Simulation summary

tetragonal LiSr$_{4}$TaNb$_{2}$O$_{12}$ [No. 139] by vdW-DF-C09 (remark: doubtful: it includes the strain energy of another functional's geometry) -> enthalpy of mixing ΔH$_{mix}$ from the Im$\bar{3}$m end members LiSr$_{4}$Ta$_{3}$O$_{12}$ and LiSr$_{4}$Nb$_{3}$O$_{12}$ -0.145 meV/atom